Calculated properties

r2SCAN+rVV10 gives the Ta (110) (Im-3m)/CdF2 (110) (Fm-3m) interface, coincidence cell 2 (remark: this method failed a lab check: work of separation) a work of interfacial separation of 2.48 J/m^2.
r2SCAN+rVV10 predicts that the LiCl (100) (Fm-3m)/BaTe3 (001) (P-421m) interface has a work of interfacial separation of 0.182 J/m^2, a shortest distance across the interface of 3.13 Å and an interface dipole of 0.00623 eV.
r2SCAN+rVV10 gives the NdMg2 (110) (Fd-3m)/BAs (110) (F-43m) interface (remark: this method failed a lab check: work of separation) a work of interfacial separation of 2.55 J/m^2.
r2SCAN+rVV10 predicts that the NaAlF4 (010) (Cmcm)/WO3 (001) (P4/nmm) interface has a work of interfacial separation of 0.184 J/m^2, a shortest distance across the interface of 2.44 Å and an interface dipole of 0.332 eV.
r2SCAN+rVV10 predicts that the Cu2CdSnS4 (001) (I-42m)/LiF (100) (Fm-3m) interface has a work of interfacial separation of 0.309 J/m^2, a shortest distance across the interface of 2.43 Å and an interface dipole of 0.584 eV.
r2SCAN+rVV10 gives P-3m1 Sc2C(0001) on Fm-3m MgO(100) (remark: this method failed a lab check: work of separation) a work of interfacial separation of 0.684 J/m^2.
r2SCAN+rVV10 predicts that I-42d ZnGeAs2(110) on R-3m NaInS2(10-14) has a work of interfacial separation of 0.493 J/m^2, a shortest distance across the interface of 2.40 Å and an interface dipole of 1.23 eV.
r2SCAN+rVV10 predicts that the Zn2SnO4 (100) (Imma) [spinel (110)]/ZrO2 (100) (P42/nmc) interface has a work of interfacial separation of 2.06 J/m^2, a shortest distance across the interface of 1.99 Å and an interface dipole of 1.52 eV.
r2SCAN+rVV10 gives Fm-3m NaI(100) on F-43m InSb(110) a work of interfacial separation of 0.255 J/m^2, a shortest distance across the interface of 3.19 Å and an interface dipole of -0.569 eV.
r2SCAN+rVV10 predicts that the Cu3Ge (001) (Pmmn)/NiSi (011) (Pnma) interface has a work of interfacial separation of 2.31 J/m^2, a shortest distance across the interface of 2.20 Å and a contact potential difference of -0.0521 eV.
r2SCAN+rVV10 predicts that the TiC (100) (Fm-3m)/Li (100) (Im-3m) interface has a work of interfacial separation of 1.68 J/m^2, a shortest distance across the interface of 2.03 Å and a contact potential difference of 1.57 eV.
r2SCAN+rVV10 predicts that F-43m CdSe(100) on Fm-3m PbSe(100), fit 2 has a work of interfacial separation of 0.606 J/m^2, a shortest distance across the interface of 2.97 Å and an interface dipole of 0.364 eV.
r2SCAN+rVV10 gives the TaO2 (110) (P42/mnm)/AlN (11-20) (P63mc) interface (remark: this method failed a lab check: work of separation) a work of interfacial separation of 1.48 J/m^2.
r2SCAN+rVV10 gives the SrF2 (110) (Fm-3m)/Na2Te (110) (Fm-3m) interface a work of interfacial separation of 0.430 J/m^2, a shortest distance across the interface of 2.17 Å and an interface dipole of -1.47 eV.
r2SCAN+rVV10 gives the TiO2 (100) (P42/mnm)/HfO2 (111) (Fm-3m) interface a work of interfacial separation of 1.85 J/m^2, a shortest distance across the interface of 1.78 Å and an interface dipole of 0.572 eV.
r2SCAN+rVV10 predicts that the Fe4N (110) (Pm-3m)/MgPd (110) (Pm-3m) interface has a work of interfacial separation of 2.50 J/m^2, a shortest distance across the interface of 2.50 Å and a contact potential difference of -0.0883 eV.
r2SCAN+rVV10 predicts that the LaAlO3 (110) (Pm-3m)/BiFeO3 (11-20) (R3c) interface has a work of interfacial separation of 3.01 J/m^2, a shortest distance across the interface of 1.87 Å and an interface dipole of -0.675 eV.
r2SCAN+rVV10 predicts that N-terminated TaN (11−21) (ε-TaN type) with a Mo (110) overlayer has a work of separation (WoS) of 3.82 J/m^2, an adhesion energy W_ad (capped at twice the metal's surface energy) of 3.82 J/m^2, a wetting angle θ of 82.3 deg and an interface distance d_int of 1.07 Å.
r2SCAN+rVV10 predicts that the KCl (110) (Fm-3m)/Ba2TiO4 (10-1) (P21/c) interface has a work of interfacial separation of 0.681 J/m^2, a shortest distance across the interface of 2.57 Å and an interface dipole of 0.255 eV.
r2SCAN+rVV10 gives the Li3PO4 (101) (Pnma)/GaN (111)A (F-43m) interface a work of interfacial separation of 1.75 J/m^2, a shortest distance across the interface of 1.84 Å and an interface dipole of -0.430 eV.
r2SCAN+rVV10 gives the YGa2 (11-20) (P6/mmm)/MgO (100) (Fm-3m) interface, coincidence cell 2 (remark: this method failed a lab check: work of separation) a work of interfacial separation of 0.663 J/m^2.
r2SCAN+rVV10 predicts that the Ba2ZnO3 (001) (C2/c)/SnSe (100) (Pnma) interface has a work of interfacial separation of 0.659 J/m^2, a shortest distance across the interface of 2.10 Å and an interface dipole of -1.64 eV.
r2SCAN+rVV10 gives the CuCl (110) (F-43m)/GaP (110) (F-43m) interface a work of interfacial separation of 1.17 J/m^2, a shortest distance across the interface of 2.17 Å and an interface dipole of -0.178 eV.
r2SCAN+rVV10 predicts that the Ba5Ta4O15 (0001) (P-3m1)/CsF (100) (Fm-3m) interface has a work of interfacial separation of 0.665 J/m^2, a shortest distance across the interface of 2.57 Å and an interface dipole of 0.702 eV.